Computed values

- Sn3Pt2S8Se2 (space group P3m1), -1% uniaxial strain along [11-20]: rVV10 energy relative to the unstrained cell 0.806 meV/atom, uniaxial stress, positive in tension -1.158 GPa
- potassium sodium iridium hydride K2NaIrH6 (space group Fm-3m), -1.6% biaxial strain in the (110) plane: DFT (r2SCAN) energy relative to the unstrained cell 1.587 meV/atom, mean in-plane stress, positive in tension -1.269 GPa
- scandium gallium aluminum nitride ScGaAl2N4 (space group P-42m), -1.5% uniaxial strain along [001]: DFT (PBEsol) energy relative to the unstrained cell 1.028 meV/atom, uniaxial stress, positive in tension -1.743 GPa
- BaSnF6 (space group R-3m), +2% uniaxial strain along [11-20], other dimensions held: DFT (PBEsol) energy relative to the unstrained cell 1.435 meV/atom, uniaxial stress, positive in tension 1.445 GPa
- scandium aluminum nitride ScAlN2 (space group P4/mmm), +3.6% biaxial strain in the (001) plane: PET-MAD-S 1.6+D3(BJ) (machine-learned potential) energy relative to the unstrained cell 33.23 meV/atom, mean in-plane stress, positive in tension 13.72 GPa
- Sr4GeTeI2 (space group P2/m), +3% uniaxial strain along [100]: r²SCAN-L energy relative to the unstrained cell 4.002 meV/atom, uniaxial stress, positive in tension 1.162 GPa
- wurtzite SiGe (space group P63mc), +3.6% shear strain between [11-20] and [0001]: GFN1-xTB (tight binding) energy relative to the unstrained cell 2.766 meV/atom, shear stress 1.062 GPa
- Sn2Ge7Si3 (space group P3m1), +3% shear strain between [1-100] and [11-20]: GFN1-xTB (tight binding) energy relative to the unstrained cell 1.327 meV/atom, shear stress 0.690 GPa
- TaIrGe (space group F-43m), -1% biaxial strain in the (110) plane: PET-MAD-S 1.6 (machine-learned potential) energy relative to the unstrained cell 3.627 meV/atom, mean in-plane stress, positive in tension -3.361 GPa
- tetragonal germanium dioxide, +2.25% shear strain between [001] and [110]: rigid-ion Morse (force field) energy relative to the unstrained cell 2.511 meV/atom, shear stress 3.807 GPa
- Al4PAs2Sb (space group P-42m), +1.2% uniaxial strain along [110]: GFN1-xTB (tight binding) energy relative to the unstrained cell 0.513 meV/atom, uniaxial stress, positive in tension 0.630 GPa
- GaAl3N3As (space group Pm), +1.6% uniaxial strain along [100]: hybrid DFT (HSE06) energy relative to the unstrained cell 2.702 meV/atom, uniaxial stress, positive in tension 4.165 GPa
- titanium tin sulfide TiSnS4 (space group P-3m1), +2.25% biaxial strain in the (0001) plane, other dimensions held: rev-vdW-DF2 energy relative to the unstrained cell 10.15 meV/atom, mean in-plane stress, positive in tension 3.343 GPa
- ZrO2 (space group Pca21), -0.5% biaxial strain in the (010) plane: DFT (r2SCAN) energy relative to the unstrained cell 0.704 meV/atom, mean in-plane stress, positive in tension -1.975 GPa
- wurtzite AlN (space group P63mc), +2% uniaxial strain along [0001]: DFT (PBEsol) energy relative to the unstrained cell 4.128 meV/atom, uniaxial stress, positive in tension 6.508 GPa
- intermetallic PrIrPt (space group Imma), -1% uniaxial strain along [100]: MACE-MPA-0 (machine-learned potential) energy relative to the unstrained cell 0.806 meV/atom, uniaxial stress, positive in tension -1.315 GPa